{"formula": "MgRh3", "sg": "Imm2", "xc": "r²SCAN", "density ρ [g/cm^3]": 9.79, "formation energy with respect to competing phases [meV per atom]": -11, "E_coh [eV atom⁻¹]": 4.76, "electronic density of states at the Fermi level N(E_F) [per eV per atom]": 0.59}
{"formula": "BaSi2O5", "sg": "Pnma", "expt.": "density 3.7 g/cm³ (sanbornite (β, orthorhombic))", "xc": "r²SCAN", "density ρ [g/cm^3]": 3.76, "formation energy with respect to competing phases [meV per atom]": -8, "E_coh [eV atom⁻¹]": 6.37}
{"formula": "platinum", "sg": "Pm3̄m, No. 221", "case": "spin-restricted", "expt.": "Pt (Fm-3m): cohesive energy 5.85 eV per atom (298 K); Pt (native platinum, Fm-3m): density 21.45 g/cm³", "xc": "r²SCAN", "density ρ [g/cm^3]": 20.82, "E_coh [eV atom⁻¹]": 5.66, "electronic density of states at the Fermi level N(E_F) [per eV per atom]": 1.668}
{"formula": "MgHg₂S₃", "sg": "Imm2, No. 44", "xc": "r²SCAN+rVV10", "density ρ [g/cm^3]": 5.90, "formation energy with respect to competing phases [meV per atom]": 54, "E_coh [eV atom⁻¹]": 2.76}
{"formula": "CaAgAsO₄", "sg": "Cmcm, No. 63", "xc": "r²SCAN", "density ρ [g/cm^3]": 4.91, "formation energy with respect to competing phases [meV per atom]": -5, "E_coh [eV atom⁻¹]": 4.58}
{"formula": "scheelite scandium vanadate", "expt.": "ScVO4 (I41/amd): density 3600 kg/m³, or 3.6 g/cm³", "xc": "r²SCAN+rVV10", "density ρ [g/cm^3]": 4.29, "formation energy with respect to competing phases [meV per atom]": 9, "E_coh [eV atom⁻¹]": 6.60}
{"formula": "Zr3TlS", "sg": "Cmcm", "xc": "r²SCAN+rVV10", "density ρ [g/cm^3]": 8.05, "formation energy with respect to competing phases [meV per atom]": 14, "E_coh [eV atom⁻¹]": 5.57, "electronic density of states at the Fermi level N(E_F) [per eV per atom]": 0.65}
{"formula": "Ag₂SnSe₃", "sg": "Cc, No. 9", "expt.": "Ag2SnSe3 (cubic): density 7.02 g/cm³ (synthesized at 6.5 GPa and 1000 C)", "xc": "r²SCAN+rVV10", "density ρ [g/cm^3]": 5.93, "formation energy with respect to competing phases [meV per atom]": 28, "E_coh [eV atom⁻¹]": 3.24}
{"formula": "Ca₇In₃O₂", "sg": "Cmmm, No. 65", "xc": "r²SCAN", "density ρ [g/cm^3]": 3.85, "formation energy with respect to competing phases [meV per atom]": -4, "E_coh [eV atom⁻¹]": 3.70, "electronic density of states at the Fermi level N(E_F) [per eV per atom]": 0.29}
{"formula": "magnesium tantalate", "sg": "P4₂/mnm, No. 136", "case": "spin-restricted", "xc": "r²SCAN", "density ρ [g/cm^3]": 7.81, "E_coh [eV atom⁻¹]": 6.99}
{"formula": "Sr3Ga2O6", "sg": "P1", "xc": "r²SCAN", "density ρ [g/cm^3]": 4.64, "formation energy with respect to competing phases [meV per atom]": 32, "E_coh [eV atom⁻¹]": 5.19}
{"formula": "Gd₂MoO₆", "sg": "I4₁/acd, No. 142", "xc": "r²SCAN+U", "density ρ [g/cm^3]": 7.00, "formation energy with respect to competing phases [meV per atom]": 11}
{"formula": "Ce₂Mn₃Cu₉As₇", "sg": "P6̄, No. 174", "xc": "r²SCAN", "density ρ [g/cm^3]": 7.55, "formation energy with respect to competing phases [meV per atom]": 26, "E_coh [eV atom⁻¹]": 3.93, "electronic density of states at the Fermi level N(E_F) [per eV per atom]": 0.06}
{"formula": "quadruple perovskite SrCu₃Sn₄O₁₂", "xc": "r²SCAN+U", "density ρ [g/cm^3]": 6.88, "formation energy with respect to competing phases [meV per atom]": 10}
{"formula": "GeV₄Te₈", "sg": "F4̄3m, No. 216", "xc": "r²SCAN", "density ρ [g/cm^3]": 6.13, "formation energy with respect to competing phases [meV per atom]": 48, "E_coh [eV atom⁻¹]": 3.58, "electronic density of states at the Fermi level N(E_F) [per eV per atom]": 1.08}
{"formula": "Ag₃₂HfZr₇Se₃₂", "sg": "I4̄2m, No. 121", "xc": "HSEsol", "density ρ [g/cm^3]": 6.20, "formation energy with respect to competing phases [meV per atom]": 23}